At the r2SCAN+rVV10//rev-vdW-DF2 level, RhCl(CO)₂ adsorbed on the CH₃CH(CH₂)CH₃-precovered (3.0 nm⁻²), Al/Rh-terminated RhAl(110) surface (1.01 nm² cell) (remark: the same calculation in rev-vdW-DF2 missed its lab check on clean surfaces; an adsorbed state may be short-lived; it may split as it lands) shows an E_ads − E_ads(clean surface), positive if weaker of -0.01 eV.

At the r2SCAN on HSE06 geometries level, substitutional aluminum on the zirconium site next to substitutional silicon on the hafnium site in ordered Hf₀.₅Zr₀.₅O₂ [Pc, #7] (polar orthorhombic phase, Hf and Zr in alternate (001) planes, charge 0, spin 1/2, about C1 symmetry) (remark: a lower, rearranged state exists) shows a total net spin on aluminum atoms of 0.00 electrons, a total net spin on hafnium atoms of -0.01 electrons, a total net spin on oxygen atoms of 1.03 electrons, a total net spin on silicon atoms of -0.01 electrons and a total net spin on zirconium atoms of -0.01 electrons.